Simulation summary

Compound	Symmetry	System	Method	Result
Mg14SnSb	Amm2	-2.4% biaxial strain in the (001) plane, other dimensions held	DFT-PBEsol	mean distance to the nearest neighbour 3.057 Å; shortest distance from Sn to its first shell of neighbours 3.066 Å; longest distance from Sn to its first shell of neighbours 3.318 Å
monoclinic MgGeO2	#6	on the lattice of MgSnO2	rev-vdW-DF2	mean distance to the nearest neighbour 1.921 Å; mean distance from the Ge site to its 3 nearest neighbours 2.025 Å
wurtzite CdS	-	-2.4% biaxial strain in the (0001) plane, other dimensions held	DFT-PBE	mean distance to the nearest neighbour 2.526 Å; shortest distance from Cd to its first shell of neighbours 2.526 Å; longest distance from Cd to its first shell of neighbours 2.534 Å
monoclinic mercury zinc sulfide HgZnS2	#3	+2.4% uniaxial strain along [001], other dimensions held	DFT-PBEsol	mean distance to the nearest neighbour 2.392 Å; shortest distance from S to its first shell of neighbours 2.298 Å; longest distance from S to its first shell of neighbours 2.637 Å
InCuNiSn	Pmm2	on the lattice of AgCuNiSn	DFT-PBEsol	mean distance to the nearest neighbour 2.591 Å; mean distance from the In site to its 12 nearest neighbours 2.777 Å
orthorhombic hafnium zirconium nitride HfZr3N4	#65	+1.6% biaxial strain in the (010) plane, other dimensions held	DFT-PBE	mean distance to the nearest neighbour 2.281 Å; shortest distance from Zr to its first shell of neighbours 2.292 Å; longest distance from Zr to its first shell of neighbours 2.367 Å
tetragonal erbium vanadium oxide ErVO4	#119	on the lattice of ErNbO4	DFT-PBE	mean distance to the nearest neighbour 1.972 Å; mean distance from the V site to its 6 nearest neighbours 1.971 Å
hexagonal zirconium niobium nitride ZrNbN2	#187	+4.5% uniaxial strain along [11-20], other dimensions held	DFT-PBE	mean distance to the nearest neighbour 2.234 Å; shortest distance from Zr to its first shell of neighbours 2.291 Å; longest distance from Zr to its first shell of neighbours 2.336 Å
BaSrTi2O6	P4mm	+2.4% uniaxial strain along [100], other dimensions held	DFT-PBE	mean distance to the nearest neighbour 2.084 Å; shortest distance from O to its first shell of neighbours 1.803 Å; longest distance from O to its first shell of neighbours 2.034 Å
cubic TiSiO4	#216	on the lattice of SnSiO4	DFT-PBEsol	mean distance to the nearest neighbour 1.700 Å; mean distance from the Ti site to its 4 nearest neighbours 1.851 Å
monoclinic In3Ga3As5Sb	#8	+2.25% uniaxial strain along [010], other dimensions held	DFT-PBE	mean distance to the nearest neighbour 2.588 Å; shortest distance from Sb to its first shell of neighbours 2.681 Å; longest distance from Sb to its first shell of neighbours 2.822 Å
trigonal manganese tantalum phosphide MnTaP2	#164	on the lattice of MnVP2	DFT-PBE	mean distance to the nearest neighbour 2.318 Å; mean distance from the Ta site to its 6 nearest neighbours 2.479 Å